TASK on r2SCAN geometries gives Cu-doped ZnTe (F-43m, 6.25% of Zn sites substituted, 1.1×10²¹ cm⁻³) (periodic impurity array (q = 0), undoped r2SCAN+rVV10 latt. params., w/o SOC) (remark: the same calculation in HSE06 missed its lab check; the mass is rough, as the band is strongly mixed) an optical effective mass of holes m*_opt of 0.589 m0 and an unscreened free-carrier plasma energy of 1.61 eV. TASK on r2SCAN+rVV10 geometries predicts that P-doped γ-InSe (space group R3m), 6.25% P on the Se sublattice, 1.1×10²¹ cm⁻³ (bulk van der Waals crystal, ordered neutral dopants on the site next to 3 In in the layer's lower half along z, lattice fixed at undoped-host r2SCAN+rVV10 values, 3m site, without spin-orbit coupling) (remark: the same calculation in HSE06 missed its lab check; another form is close in energy, and other methods may prefer it; the mass is rough, as the band is strongly mixed) has an optical effective mass of holes m*_opt of 0.684 m0 and an unscreened free-carrier plasma energy of 1.46 eV. LAK on r2SCAN+rVV10 geometries gives 2H-MoSe2 (P63/mmc) substitutionally doped with antimony to 6.7×10²⁰ cm⁻³ (2.08% of the selenium sites) (non-SOC calculation, bulk layered phase, ordered array of charge-neutral dopants, undoped lattice constants from r2SCAN+rVV10) (remark: the same calculation in HSE06 missed its lab check; the sampled k-points may miss some valleys) an optical effective mass of holes m*_opt of 1.11 m0 and an unscreened free-carrier plasma energy of 0.915 eV.